HSE12s run on PbSi3CGe3 [Amm2, orthorhombic], ε_biax = +0.75% in the (010) plane finished: calculated band gap = 0.00 eV
HSE06 run on CaNiSn [P4/nmm, tetragonal], at the lattice parameters of CaNiGe (remark: without LO-TO splitting) finished: maximum zone-center phonon frequency (no LO-TO splitting) = 245 1/cm